Simulation summary

| Crystal | Symmetry | System | Theory | Largest ratio of power factor to scattering time at 300 K [×10¹⁰ W/(m K² s)] | Largest ratio of power factor to scattering time at 600 K [×10¹⁰ W/(m K² s)] | Largest ratio of power factor to scattering time at 900 K [×10¹⁰ W/(m K² s)] |
|---|---|---|---|---|---|---|
| Sr2BiAlS5 | Cmc21 | electrons | HSE06 + SOC | 8.5 | 17 | 21 |